First-principles data

crystal & space group & case & theory & remark & result \\
\hline
Hf5 N6 Nb1 & #155 & Ti incorporated on the Hf sublattice (TiHf) (site 2 of 2), 1/20 substitution & r²SCAN+SOC & - & density of states within about 0.4 eV of the Fermi energy 0.281 states/eV per atom \\
Mg1 O4 V2 & #141 & Al incorporated on the Mg sublattice (Al_Mg), 1/4 substitution & PBEsol & not the ground state & density of states within about 0.4 eV of the Fermi energy 0.614 states/eV per atom; spin polarisation in the vicinity of the Fermi level 68.91 %; net μ_spin per cell 16.09 Bohr magnetons; maximum site-projected spin moment 1.587 Bohr magnetons \\